Simulation summary

[r2SCAN] Al10Ge2O19 (Cmc21): average electron effective mass = 0.72 mₑ
[r2SCAN] LaOHSe (P21/m, No. 11): average electron effective mass = 1.40 mₑ
[r2SCAN] calcium palladium vanadium oxide (CaPdVO5) (P-1, No. 2): average electron effective mass = 0.61 mₑ
[r2SCAN] sodium niobium sulfide (NaNbS6) (Cc, No. 9): average electron effective mass = 4.30 mₑ
[r2SCAN+rVV10] copper molybdenum selenide (Cu2MoSe4) (I-42m, No. 121): average electron effective mass = 1.60 mₑ
[r2SCAN] MgB2C2 (Pnnm): average electron effective mass = 0.63 mₑ
[r2SCAN] EuPb2SbO6 (R-3, No. 148): average electron effective mass = 6.60 mₑ
[r2SCAN+rVV10] C16H22O14P4Pr2 (P-1): average electron effective mass = 1.80 mₑ
[r2SCAN+rVV10] Ba2PF (P3m1, No. 156): average electron effective mass = 0.40 mₑ
[r2SCAN] RbEuSe2O8 (C2/m, No. 12): average electron effective mass = 29.00 mₑ
[r2SCAN+U] zinc vanadium oxide (ZnV3O8) (Cm, No. 8): average electron effective mass = 4.60 mₑ
[r2SCAN] potassium barium niobium oxide (KBa3NbO6) (R-3c, No. 167): average electron effective mass = 1.50 mₑ
[r2SCAN+rVV10] rubidium lithium titanium selenide (RbLiTiSe3) (C2/c, No. 15): average electron effective mass = 1.20 mₑ
[r2SCAN+rVV10] AgBiS2 (R-3m): average electron effective mass = 0.30 mₑ
[r2SCAN+rVV10] CdPtCl6 (P-31c): average electron effective mass = 5.30 mₑ
[r2SCAN+rVV10] Na2PaSe3 (C2/m): average electron effective mass = 9.80 mₑ